Task: estimate the ωB97M-V/C-PCM//B3LYP-D4 result for Si–C bond cleavage by HF in the low-k organosilicate cluster model Si(OSiH₃)₃-CH₃ in aqueous solution (microsolvated by 3 additional H2O, c(etchant) = 1 mol/L, direct path without an adduct) (remark: this method missed its lab check).
Answer: effective activation Gibbs energy at 25 °C (maximum rise above the lowest preceding minimum, reactants included) 182.0 kJ/mol and log10 k (Eyring, per bond, k in s⁻¹, 25 °C, 1 M etchant) -19.1

Q: What does LC-ωPBE-D3(BJ)/SMD//B3LYP-D4 give for the aqueous cleavage of the Si-N bond of Si(NH2)F2-N(SiH3)2 (a cluster model of silicon nitride) by HF with H3O⁺ (3 further explicit waters, etchant at 1 mol/L, its parts already together, associative path) (remark: this method missed its lab check; probably overstates the barrier, as another protonated group would leave first; ωB97M-V's Si-N barriers are far below those from measured etch rates)?
A: The effective activation Gibbs energy at 25 °C (maximum rise above the lowest preceding minimum, reactants included) is 36.8 kJ/mol and the log10(k_Eyring/s⁻¹) per bond at 25 °C with 1 mol/L pre-associated etchant is 6.3.

Q: What does LC-ωPBE-D3(BJ)/SMD//B3LYP-D4 give for H₂PO₄⁻-assisted hydrolysis of the Si–N bond in Si(OH)₃-NHSiH₃ (a silicon nitride cluster model) in aqueous solution (with 3 extra explicit water molecules and 1 M etchant, via an associative route) (remark: this method missed its lab check; ωB97M-V's Si-N barriers are far below those from measured etch rates)?
A: The effective activation Gibbs energy at 25 °C (maximum rise above the lowest preceding minimum, reactants included) is 53.7 kJ/mol and the log10 k (Eyring, per bond, k in s⁻¹, 25 °C, 1 M etchant) is 3.4.

Task: estimate the r2SCAN-D4/SMD//B3LYP-D4 result for the aqueous oxidation of the Si-Si bond of SiH(GeH3)2-SiH3 (a cluster model of SiGe) by peracetic acid (extra explicit H2O: 3, etchant: 1 mol/L, mechanism: one-step oxidation) (remark: this method missed its lab check).
Answer: effective activation Gibbs energy at 25 °C (maximum rise above the lowest preceding minimum, reactants included) 74.1 kJ/mol and log10 k (Eyring, per bond, k in s⁻¹, 25 °C, 1 M etchant) -0.2

Task: estimate the r2SCAN-D4/SMD//B3LYP-D4 result for the aqueous cleavage of the Ge-O bond of Ge(OH)F2-OGe(OH)3 (a cluster model of GeO2) by OH⁻ (3 further explicit waters, etchant at 1 mol/L, associative path) (remark: this method missed its lab check).
Answer: effective activation Gibbs energy at 25 °C (maximum rise above the lowest preceding minimum, reactants included) 46.9 kJ/mol and log10 k (Eyring, per bond, k in s⁻¹, 25 °C, 1 M etchant) 4.6

Task: estimate the ωB97M-V/SMD//B3LYP-D4 result for the wet-etch step in which H₃PO₄ in water breaks the Si-O bond of SiF₃-OGe(OH)₃ (cluster model of the oxide formed on SiGe) (explicit solvation by 3 further H2O, 1 mol dm⁻³ etchant, associative mechanism as an alternative to the lowest route found) (remark: this method missed its lab check).
Answer: effective activation Gibbs energy at 25 °C (maximum rise above the lowest preceding minimum, reactants included) 52.6 kJ/mol

Q: What does ωB97M-V/C-PCM//B3LYP-D4 give for the aqueous-phase reaction Si(GeH₃)(SiH₃)(OH)-SiH₃ + HF₂⁻ (Si–Si cleavage, SiGe cluster model) (explicit solvation by 3 further H2O, 1 mol dm⁻³ etchant, associative mechanism as an alternative to the lowest route found) (remark: this method missed its lab check)?
A: The effective activation Gibbs energy at 25 °C (maximum rise above the lowest preceding minimum, reactants included) is 74.2 kJ/mol.

Task: estimate the PBE0-D3(BJ)/SMD//B3LYP-D4 result for OH⁻ attack with Si–N bond breaking at the Si(OH)₂-NH site of a Si(OH)₂NH(SiH₂NH) ring cluster representing silicon nitride in aqueous medium (with 3 extra explicit water molecules and 1 M etchant, via an associative route) (remark: this method missed its lab check; ωB97M-V's Si-N barriers are far below those from measured etch rates).
Answer: effective activation Gibbs energy at 25 °C (maximum rise above the lowest preceding minimum, reactants included) 46.8 kJ/mol and log10 k (Eyring, per bond, k in s⁻¹, 25 °C, 1 M etchant) 4.6

Task: estimate the r2SCAN-D4/SMD//B3LYP-D4 result for the cleavage of the silicon–chlorine bond by aqueous F⁻ on a halogen-etched silicon surface modeled as a SiH(SiH₃)₂–Cl cluster (with 3 extra explicit water molecules and 1 M etchant, via an associative route) (remark: this method missed its lab check; rough, as its top isn't a saddle).
Answer: effective activation Gibbs energy at 25 °C (maximum rise above the lowest preceding minimum, reactants included) 32.4 kJ/mol and log10 k (Eyring, per bond, k in s⁻¹, 25 °C, 1 M etchant) 7.1

Q: What does LC-ωPBE-D3(BJ)/SMD//B3LYP-D4 give for Ge-Ge scission by H2O(l) (Ge model cluster: Ge(GeH₃)(OH)₂-GeH₃) (neat H₂O, 3 added explicit H₂O, direct route other than the lowest-lying one located, no intermediate adduct) (remark: this method missed its lab check; ωB97M-V's barriers for Ge and SiGe are far above those from measured etch rates)?
A: The effective activation Gibbs energy at 25 °C (maximum rise above the lowest preceding minimum, reactants included) is 152.4 kJ/mol.

Task: estimate the ωB97M-V/C-PCM//B3LYP-D4 result for the aqueous cleavage of the Si-Ge bond of SiH2F-GeH3 (a cluster model of SiGe) by HF (3 further explicit waters, etchant at 1 mol/L, associative path) (remark: this method missed its lab check; ωB97M-V's barriers for Ge and SiGe are far above those from measured etch rates).
Answer: effective activation Gibbs energy at 25 °C (maximum rise above the lowest preceding minimum, reactants included) 83.1 kJ/mol and log10 k (Eyring, per bond, k in s⁻¹, 25 °C, 1 M etchant) -1.8

Task: estimate the PBE0-D3(BJ)/SMD//B3LYP-D4 result for OH⁻-induced rupture of the Si–Si bond in the model silicon cluster SiH₃-SiH₃ in water (with 3 extra explicit water molecules and 1 M etchant, via an associative route) (remark: this method missed its lab check).
Answer: effective activation Gibbs energy at 25 °C (maximum rise above the lowest preceding minimum, reactants included) 53.5 kJ/mol and log10 k (Eyring, per bond, k in s⁻¹, 25 °C, 1 M etchant) 3.4